First-principles data

Cs3NaPu2I9 [C2/m] | r²SCAN+U | V/N 49.1 Å3/atom
Li4InBr5 [P3m1] | r²SCAN+rVV10 | V/N 27.4 Å3/atom
BaRhGa2 [Pmmn] | r²SCAN | V/N 23.6 Å3/atom
Zn28In [I-43m] | r²SCAN | V/N 14.9 Å3/atom
CaPd4Ag8 [I4/mmm] | r²SCAN | V/N 18.0 Å3/atom
HfPd5Ge [P4/mmm] | r²SCAN | V/N 16.0 Å3/atom
K3Sc2UTe6 [C2/m] | r²SCAN+rVV10 | V/N 33.7 Å3/atom
Ti2Ta8Ru [C2/m] | r²SCAN | V/N 17.3 Å3/atom
TiNb3Se6 [P6322] | r²SCAN | V/N 20.7 Å3/atom
K2CrCl6 [Fm-3m] | r²SCAN+U+rVV10 | V/N 24.4 Å3/atom
Sc6Cu5 [Immm] | r²SCAN | V/N 18.1 Å3/atom
SrPuGeO5 [C2/c] | r²SCAN | V/N 15.3 Å3/atom
LiTlSbBr6 [P312] | r²SCAN+rVV10 | V/N 32.1 Å3/atom
BaLa2In2 [P4/mbm] | r²SCAN | V/N 34.2 Å3/atom
TlAgBeBr4 [P21/m] | r²SCAN+rVV10 | V/N 27.0 Å3/atom
Li8Nb2O9 [P-1] | r²SCAN | V/N 9.5 Å3/atom
Fe3Co5 [C2] | r²SCAN | V/N 11.3 Å3/atom
Hf2V3P2 [C2/m] | r²SCAN | V/N 15.0 Å3/atom
Bi6MgO7(PO4)2 [C2] | r²SCAN | V/N 14.4 Å3/atom
C11H15Cl6NO3 [P21] | r²SCAN+rVV10 | V/N 11.4 Å3/atom
SrNi5B2 [Immm] | r²SCAN | V/N 11.7 Å3/atom
Zr6C5 [C2/c] | r²SCAN | V/N 14.3 Å3/atom
ZnNiO2 [R-3m] | r²SCAN+U | V/N 9.4 Å3/atom
Ni5RhCu2 [Immm] | r²SCAN | V/N 11.2 Å3/atom
Sc6Pt5Al [P2/m] | r²SCAN | V/N 18.0 Å3/atom
Na2UNp2S6 [C2/m] | r²SCAN+rVV10 | V/N 25.3 Å3/atom
ScPt5 [Cmmm] | r²SCAN | V/N 15.6 Å3/atom
MgGaSn2 [Cmmm] | r²SCAN | V/N 23.1 Å3/atom
Ca2MgPt4Sb3 [P-4m2] | r²SCAN | V/N 21.9 Å3/atom
SrSe3 [Aea2] | r²SCAN+rVV10 | V/N 28.3 Å3/atom
HfAuAl [F-43m] | r²SCAN | V/N 20.3 Å3/atom
Ag3PuI2F6 [C2/m] | r²SCAN | V/N 21.7 Å3/atom